Simulation summary

formula; case; theory; remark; result
α-Al2O3 (0001) (hydroxylated, bridging OH: 15.3 nm⁻²); "F atom (in F5Mo; bonded to Mo; accepting an H bond from O; one of 4 alike) of the adsorbed product of the step O-H* + MoF6 → O-MoF5* + HF, adsorption density 0.73 nm⁻²"; HSE06 ΔSCF on r2SCAN+rVV10 geometries; "not checked against measurements; the product may have lower forms; less sure, as electrons probably drifted into a level that the hole pulls down"; chemical shift ΔE_b of the fluorine 1s binding energy relative to fluorine bonded to molybdenum in MoF6 vapour -3.30 eV
amorphous SiO2 surface at a coverage of 4.1 OH per nm²; "F atom (in a molecule with no bond to the surface; bonded to Cl; accepting an H bond from O; one of 2 alike) of intact adsorbed ClF3, adsorption density 0.69 nm⁻²"; r2SCAN ΔSCF on r2SCAN+rVV10 geometries; "not checked against measurements; one small patch, and a learned potential made the glass; the surface is metastable, as it has a lower form"; "F 1s core-level binding energy shift ΔE_B referenced to F in the 1.71 Å F–Cl bond of the free ClF3 molecule -1.39 eV; initial-state part of the F 1s shift (relative to F bonded to Cl in gaseous ClF3, 1.71 Å from its heavy neighbour) -0.16 eV; final-state (screening) part of the F 1s shift (relative to F bonded to Cl in gaseous ClF3, 1.71 Å from its heavy neighbour) -1.23 eV"
HfO2(-111) (monoclinic, hydroxylated, 2.3 terminal OH nm⁻² + 2.3 bridging OH nm⁻²); "F atom (in F5Mo; bonded to Mo, and to Hf of the surface; one of 3 alike) of the adsorbed product of the step O-H* + MoF6 → O-MoF5* + HF, adsorption density 0.76 nm⁻²"; r2SCAN ΔSCF on r2SCAN+rVV10 geometries; "not checked against measurements; the product may have lower forms"; "chemical shift ΔE_b of the fluorine 1s binding energy relative to fluorine bonded to molybdenum in MoF6 vapour -3.19 eV; ΔBE_initial(F 1s) vs. F bonded to Mo in MoF6(g) -2.27 eV; final-state term of ΔBE(F 1s) vs. gas-phase MoF6 (reference F bonded to Mo) -0.92 eV"